DFT results

## gas-phase TS for protolytic formation of SiH(CH3)2(NHNH2) from SiH(CH3)3 and N2H4 with release of CH4, singlet pathway
ωB97X-D3(BJ) results
interatomic distance R(H-C) of the incipient bond: 1.58 angstrom
BO_Mayer(H–C) of the forming bond: 0.38